crystal  case  method  remark  result
amorphous Ga2O3  O atom (bonded to 3 Ga; 3.21 Å from the defect) at interstitial H (charge -1; as a hydroxyl; nearest metals Ga at 2.6 Å, Ga at 2.6 Å, Ga at 2.8 Å, Ga at 2.8 Å and Ga at 2.9 Å)  LAK on r2SCAN geometries  such values missed their lab check; a learned potential made the glass; metals trap two of the electrons, and in HSE06 such forms are almost never as stable as charge +1  electric quadrupole coupling constant C_Q of the O-17 nucleus 6.39 MHz
otherwise H-covered Si(001)-2×1  reaction F* + H* → HF(g) (recombinative desorption) at neighbouring atoms of two dimers in one row (Ge-F and Ge-H), 2.36 nm² cell  rev-vdW-DF2//r2SCAN+rVV10  r2SCAN+rVV10 missed its lab check on barriers; a state with two lone dangling bonds may have a lower, spin-polarized form  activation energy 1.63 eV; energy barrier of the reverse surface reaction, from adsorbed products 0.18 eV; overall barrier height, largest energy difference between any state and a later, higher one, counting desorption 1.89 eV
5-layer stack of BN in Ab Bc Cb Ba Ac stacking  stacking listed bottom to top, anions in uppercase  r2SCAN+rVV10  not checked against measurements  M-point conduction-band minimum (CBM) measured from the upper-surface vacuum level -1.061 eV; CBM weight on layer 1 from the bottom 3 %; CBM weight on layer 2 from the bottom 12 %; CBM weight on layer 3 from the bottom 27 %; CBM weight on layer 4 from the bottom 33 %; CBM weight on layer 5 from the bottom 25 %
gaseous Zr(C17H29)(C7H7) (C17H29 has SMILES CC(C)c1c[c-](C(C)C)c(C(C)C)c1C(C)C, C7H7 has SMILES C1=CC=C[CH-]C=C1)  from the crystal with space group P21/c, 4 formula units per primitive cell  rev-vdW-DF2  -  permanent dipole moment 2.92 D; average Zr–C bond length 2.425 Å